Computed values

With r²SCAN, we obtain for InBPSb [R3m] a cell parameter a of 3.929 Å, a cell parameter along the c axis of 19.67 Å, a volumetric mass density of 5.271 g/cm^3, a ⟨dNN⟩ of 2.198 Å, a minimum first-shell distance around Sb of 2.389 Å and a maximum first-shell bond length around antimony of 2.389 Å.